Relaxed structures from a DFT study of cleavage through a sheet of Al on Fe sites in the (100) plane of Fe (Im-3m); 3.22 Al per nm² or 1 per 4 primitive cells of the plane, neutral cell, cut between atomic planes 1.39 Å apart

They can include metastable forms, forms that only their symmetry keeps from distorting, and reference structures, such as a clean host or a free molecule. Many lattices were held, and may come from another functional. Learned potentials proposed many of the starting structures, and made any amorphous part.

A slab (10 Fe atoms, net moment 23.2 μB), relaxed in PBEsol with the first 2 atoms held:
10
Lattice="2.788 0 0 0 2.788 0 0 0 25" pbc="T T F"
Fe 1.394 1.394 11.826
Fe 2.788 0 13.22
Fe 1.397 1.398 6.253
Fe 0.001 0.002 7.627
Fe 1.395 1.396 9.047
Fe 0 0.001 10.442
Fe 1.393 1.394 14.605
Fe 2.787 0 16
Fe 1.393 1.394 17.418
Fe 0.002 0.002 18.791

A slab (40 Fe atoms, net moment 92.2 μB), relaxed in PBEsol with the first 8 atoms held:
40
Lattice="5.5761 0 0 0 5.5761 0 0 0 25" pbc="T T F"
Fe 1.394 1.394 11.826
Fe 4.182 1.394 11.826
Fe 1.394 4.182 11.826
Fe 4.182 4.182 11.826
Fe 0 0 13.22
Fe 2.788 0 13.22
Fe 0 2.788 13.22
Fe 2.788 2.788 13.22
Fe 1.402 1.385 6.255
Fe 4.18 1.405 6.257
Fe 1.385 4.191 6.255
Fe 4.184 4.171 6.257
Fe 5.575 0.001 7.628
Fe 0.002 2.787 7.629
Fe 2.785 2.789 7.629
Fe 2.789 5.575 7.628
Fe 1.395 1.393 9.048
Fe 4.181 1.396 9.047
Fe 1.393 4.184 9.048
Fe 4.182 4.181 9.047
Fe 2.788 0 10.443
Fe 5.575 0 10.443
Fe 0 2.788 10.442
Fe 2.788 2.788 10.442
Fe 1.394 1.394 14.603
Fe 4.182 1.394 14.603
Fe 1.394 4.182 14.603
Fe 4.182 4.183 14.603
Fe 0 0 15.998
Fe 2.788 0.001 15.998
Fe 0 2.789 15.998
Fe 2.788 2.788 15.998
Fe 1.393 1.394 17.417
Fe 4.181 1.394 17.417
Fe 1.395 4.182 17.417
Fe 4.182 4.182 17.417
Fe 2.788 0.002 18.79
Fe 2.788 2.786 18.79
Fe 5.575 2.791 18.79
Fe 5.575 5.575 18.79

A slab (1 Al and 39 Fe atoms, net moment 88.3 μB), relaxed in PBEsol with the first 8 atoms held:
40
Lattice="5.5761 0 0 0 5.5761 0 0 0 25" pbc="T T F"
Fe 1.393 1.394 11.826
Fe 4.181 1.394 11.826
Fe 1.393 4.182 11.826
Fe 4.181 4.182 11.826
Fe 2.787 0 13.22
Fe 5.575 0 13.22
Fe 2.787 2.788 13.22
Fe 5.575 2.788 13.22
Fe 1.393 1.394 6.253
Fe 4.181 1.394 6.253
Fe 1.393 4.183 6.253
Fe 4.181 4.183 6.253
Fe 2.787 0 7.622
Fe 5.575 0 7.625
Fe 2.787 2.788 7.624
Fe 5.575 2.788 7.622
Fe 1.394 1.395 9.046
Fe 4.181 1.395 9.046
Fe 1.394 4.182 9.046
Fe 4.181 4.182 9.046
Fe 2.787 0 10.438
Fe 5.575 0 10.44
Fe 2.787 2.788 10.438
Fe 5.575 2.788 10.438
Fe 1.397 1.398 14.608
Fe 4.178 1.398 14.608
Fe 1.397 4.179 14.608
Fe 4.178 4.179 14.608
Fe 2.787 0 15.994
Fe 5.575 0 15.998
Fe 2.787 2.788 16.018
Fe 5.575 2.788 15.994
Fe 1.39 1.391 17.418
Fe 4.184 1.391 17.418
Fe 1.39 4.186 17.418
Fe 4.184 4.186 17.418
Fe 2.787 0 18.765
Fe 5.575 0 18.758
Fe 5.575 2.788 18.765
Al 2.787 2.788 18.918

A periodic cell of the crystal with a sheet of the guest (AlFe39, net moment 79.8 μB), relaxed in PBEsol with its height free:
{"group": "P4/mmm", "cell": {"a": 5.576, "c": 13.974}, "sites": [["Al", "1b", 0, 0, 0.5], ["Fe", "1d", 0.5, 0.5, 0.5], ["Fe", "2e", 0, 0.5, 0.5], ["Fe", "2g", 0, 0, 0.1002], ["Fe", "2g", 0, 0, 0.3019], ["Fe", "2h", 0.5, 0.5, 0.1], ["Fe", "2h", 0.5, 0.5, 0.2978], ["Fe", "4i", 0, 0.5, 0.0998], ["Fe", "4i", 0, 0.5, 0.2991], ["Fe", "4j", 0.25, 0.25, 0], ["Fe", "8r", 0.2494, 0.2494, 0.1992], ["Fe", "8r", 0.2545, 0.2545, 0.3979]]}
